Calculated properties

When monoclinic Na4AlHfSi2O8(PO4) (Cc, #9) is calculated with PBE0, the total magnetic moment per atom is 0.00 μB/atom. When rhombohedral Hf4C3N (R-3m, #166) is calculated with DFT (PBEsol), the total magnetic moment per atom is 0.00 μB/atom. We ran HSE06+D3 on Dy2S3 (Pnma) (remark: 4f moments left out) and found that its total magnetic moment per atom is 0.00 μB/atom. We ran r²SCAN+rVV10 on cubic Gd3MgO (Pm-3m, #221) and found that its total magnetic moment per atom is 0.00 μB/atom. When tetragonal Sc2GeO2 (I4/mmm, #139) is calculated with r²SCAN+rVV10, the total magnetic moment per atom is 0.00 μB/atom. When Ce5Si3 (P63/mcm) is calculated with r²SCAN+rVV10, the total magnetic moment per atom is 0.96 μB/atom. We ran r²SCAN+rVV10 on cubic Cs2LiSbBr6 (Fm-3m, #225) and found that its total magnetic moment per atom is 0.00 μB/atom. We ran rev-vdW-DF2 on monoclinic FeSbS (P21/c, #14) and found that its total magnetic moment per atom is 0.00 μB/atom. When monoclinic Sm2MnTiO6 (P21/c, #14) is calculated with r²SCAN+U+rVV10 (remark: 4f moments left out), the total magnetic moment per atom is 0.00 μB/atom. When orthorhombic Ho6CoTe2 (Amm2, #38) is calculated with DFT (r2SCAN) (remark: 4f moments left out), the total magnetic moment per atom is 0.00 μB/atom. When orthorhombic LaZr2N2 (Immm, #71) is calculated with DFT (r2SCAN), the total magnetic moment per atom is 0.00 μB/atom. We ran r²SCAN+rVV10 on Ba3IrIn (P21/c) and found that its total magnetic moment per atom is 0.00 μB/atom. We ran DFT (r2SCAN) on trigonal Rb24La7GaSb16O48 (P-3m1, #164) and found that its total magnetic moment per atom is 0.00 μB/atom. We ran DFT (r2SCAN) on CuVO2 (R-3m) (remark: the magnetic order is undecided) and found that its total magnetic moment per atom is 0.00 μB/atom. We ran r²SCAN+rVV10 on hexagonal Nb3S4 (P63/m, #176) and found that its total magnetic moment per atom is 0.00 μB/atom. We ran DFT (r2SCAN) on NpPd2Si2 (I4/mmm) and found that its total magnetic moment per atom is 0.00 μB/atom. We ran DFT (r2SCAN) on Y5Ge2Sb2 (Cmce) (remark: the magnetic order is undecided) and found that its total magnetic moment per atom is 0.00 μB/atom. We ran DFT (r2SCAN) on rhombohedral ThUC2 (R-3m, #166) (remark: the magnetic order is undecided) and found that its total magnetic moment per atom is 0.00 μB/atom. We ran DFT (r2SCAN) on Fe64Si63As (Pm-3m) and found that its total magnetic moment per atom is 0.00 μB/atom. When orthorhombic Cd2ZnS3 (Imm2, #44) is calculated with HSE06+D3, the total magnetic moment per atom is 0.00 μB/atom. When Y8OsSi7O28 (Cm) is calculated with r²SCAN0, the total magnetic moment per atom is 0.05 μB/atom. When rhombohedral Bi2S3 (R-3m, #166) is calculated with r²SCAN+rVV10, the total magnetic moment per atom is 0.00 μB/atom. When tetragonal Y5Al3C4 (P4/mbm, #127) is calculated with DFT (r2SCAN), the total magnetic moment per atom is 0.00 μB/atom. When tetragonal Sc2ZnN (P4/nmm, #129) is calculated with DFT (r2SCAN), the total magnetic moment per atom is 0.27 μB/atom. We ran DFT (r2SCAN) on monoclinic Li2ZrO3 (C2/c) and found that its total magnetic moment per atom is 0.00 μB/atom. When monoclinic Cu16Al16TeSe16S15 (C2, #5) is calculated with r²SCANh, the total magnetic moment per atom is 0.00 μB/atom. When Ag2BeSiTe4 (I-42m) is calculated with r²SCAN+rVV10, the total magnetic moment per atom is 0.00 μB/atom. When Y3Ag2Al3 (Cmcm) is calculated with DFT (r2SCAN), the total magnetic moment per atom is 0.00 μB/atom. We ran r²SCAN+rVV10 on monoclinic ZrMo2O8 (C2/m, #12) and found that its total magnetic moment per atom is 0.00 μB/atom. When monoclinic AuGa3(NO2)4(NO3)16 (C2, #5) is calculated with r²SCAN+rVV10, the total magnetic moment per atom is 0.00 μB/atom. When cubic PbIn7Ga24N32 (P-43m, #215) is calculated with r²SCANh, the total magnetic moment per atom is 0.00 μB/atom. When orthorhombic NdNiGa2 (Cmmm, #65) is calculated with BEEF-vdW (remark: 4f moments left out), the total magnetic moment per atom is 0.00 μB/atom.